DFT results

Within r2SCAN+rVV10, C7H6N2O2S (space group Pna21) is found to have a distance to the next valence band of 0.00 eV.
K3HoSi3O9 (space group Pmn21) was studied in r2SCAN meta-GGA, where its distance to the next valence band equals 0.00 eV.
Ba3CeSe7 (space group Imm2) was studied in r2SCAN+rVV10, where its distance to the next valence band equals 0.02 eV.
Ag2CuPSe4 (space group I-4) was studied in r2SCAN meta-GGA, where its distance to the next valence band equals 0.00 eV.